* C diffusing along a symmetric Σ5 (310)[001] tilt boundary in BCC molybdenum: r²SCAN (remark: this method missed its lab check) segregation energy from its most stable site in bulk Mo (negative if bound) -2.31 eV